Calculated properties

MACE-MPA-0 (machine-learned potential) gives ZnLiC12 (#191) (-1.6% equibiaxial strain in (11-20)) (remark: doubtful: it relaxed to a cell whose proportions differ from the given one's by over 8%) an energy relative to the unstrained cell of 6.518 meV/atom and a mean in-plane stress, positive in tension of -5.528 GPa.
PET-OMat-S (machine-learned potential) predicts that Cu2OSe (#115) (+1.6% equibiaxial strain in (001)) has an energy relative to the unstrained cell of 2.598 meV/atom and a mean in-plane stress, positive in tension of 1.718 GPa.
DFT (PBEsol) predicts that AlGaInN3 (#9) (+2.4% (100) biaxial strain, out-of-plane dimension fixed) has an energy relative to the unstrained cell of 16.07 meV/atom and a mean in-plane stress, positive in tension of 8.866 GPa.
r2SCAN meta-GGA predicts that ordered Hf0.6Zr0.4O2 (#139) (+1.5% equibiaxial strain in (001)) has an energy relative to the unstrained cell of 9.272 meV/atom and a mean in-plane stress, positive in tension of 9.439 GPa.
MACE-MPA-0 (machine-learned potential) predicts that FeB-type titanium monosilicide (#62) (ε_[001] = +1.6%, uniaxial) has an energy relative to the unstrained cell of 2.703 meV/atom and a uniaxial stress, positive in tension of 3.678 GPa.
MACE-MPA-0 (machine-learned potential) predicts that Sn2HfGeO8 (#35) (ε_[100] = -1.5%, uniaxial) has an energy relative to the unstrained cell of 2.564 meV/atom and a uniaxial stress, positive in tension of -4.662 GPa.
MACE-MPA-0 (machine-learned potential) gives ordered Sn0.5Si0.5O2 (#4) (ε_[001] = +1.5%, uniaxial) an energy relative to the unstrained cell of 0.472 meV/atom and a uniaxial stress, positive in tension of 0.565 GPa.
rigid-ion Morse (force field) predicts that BST 50/50 (#38) (ε_[001] = -3%, uniaxial) (remark: doubtful) has an energy relative to the unstrained cell of 9.291 meV/atom and a uniaxial stress, positive in tension of -8.097 GPa.
MACE-MPA-0 (machine-learned potential) gives rutile ruthenia (+2.4% equibiaxial strain in (001)) an energy relative to the unstrained cell of 8.492 meV/atom and a mean in-plane stress, positive in tension of 5.119 GPa.
PET-OMat-S (machine-learned potential) predicts that Ta3C2Si (#194) (-0.5% equibiaxial strain in (0001)) has an energy relative to the unstrained cell of 0.752 meV/atom and a mean in-plane stress, positive in tension of -1.889 GPa.
rigid-ion Morse (force field) gives strontium tin oxide (#127) (-1.5% equibiaxial strain in (001)) an energy relative to the unstrained cell of 5.163 meV/atom and a mean in-plane stress, positive in tension of -4.244 GPa.
DFT (PBE) gives In2Al2As2SbP (Pm) (-2% biaxial strain in the (100) plane) an energy relative to the unstrained cell of 5.962 meV/atom and a mean in-plane stress, positive in tension of -1.785 GPa.
MACE-MPA-0 (machine-learned potential) predicts that SnRuSr2O6 (#87) (+1% equibiaxial strain in (100)) (remark: not the ground state) has an energy relative to the unstrained cell of 1.897 meV/atom and a mean in-plane stress, positive in tension of 2.272 GPa.
AM05 gives GeSi2O6 (#5) (shear strain of +3% between the [010] and [100] directions) (remark: doubtful: it includes the strain energy of another functional's geometry) an energy relative to the unstrained cell of 0.998 meV/atom.
DFT (PBE) gives RbAu3S2 (C2/m) (-2.25% uniaxial strain along [010]) an energy relative to the unstrained cell of 7.165 meV/atom and a uniaxial stress, positive in tension of -3.399 GPa.
MACE-MPA-0 (machine-learned potential) predicts that Mn2CoFe (#216) (-2% equibiaxial strain in (111)) has an energy relative to the unstrained cell of 9.126 meV/atom and a mean in-plane stress, positive in tension of -7.068 GPa.
MACE-MPA-0+D3(BJ) (machine-learned potential) predicts that L12 Pd3Sn (Pm-3m) (+0.5% uniaxial strain along [111]) has an energy relative to the unstrained cell of 0.258 meV/atom and a uniaxial stress, positive in tension of 1.028 GPa.
CHGNet 0.3.0+D3(BJ) (machine-learned potential) gives PtHfS4 (#10) (+3% equibiaxial strain in (100)) (remark: doubtful: it relaxed to a cell whose proportions differ from the given one's by over 8%) an energy relative to the unstrained cell of 9.888 meV/atom and a mean in-plane stress, positive in tension of 2.752 GPa.
PET-OMat-S (machine-learned potential) gives NiCo4Rh (#156) (ε_[1-100] = +1.5%, uniaxial) an energy relative to the unstrained cell of 2.225 meV/atom and a uniaxial stress, positive in tension of 4.054 GPa.
DFT (PBEsol) gives NbTi3O8 (P2/m) (-0.5% biaxial strain in the (010) plane) an energy relative to the unstrained cell of 0.902 meV/atom and a mean in-plane stress, positive in tension of -1.913 GPa.
SevenNet-l3i5 (machine-learned potential) gives TiCo6SiGe5 (#183) (ε_[0001] = -0.75%, uniaxial) an energy relative to the unstrained cell of 0.670 meV/atom and a uniaxial stress, positive in tension of -2.249 GPa.
DFT (PBEsol) gives ordered Ge0.375Si0.625 (#38) (+1% equibiaxial strain in (100)) an energy relative to the unstrained cell of 2.440 meV/atom and a mean in-plane stress, positive in tension of 1.847 GPa.
revPBE predicts that rutile (titanium(IV) oxide) (-0.5% equibiaxial strain in (001)) has an energy relative to the unstrained cell of 0.534 meV/atom and a mean in-plane stress, positive in tension of -1.589 GPa.
DFT (PBEsol) gives monoclinic GaAlO3 (C2/m) (-0.75% biaxial strain in the (001) plane) an energy relative to the unstrained cell of 1.514 meV/atom.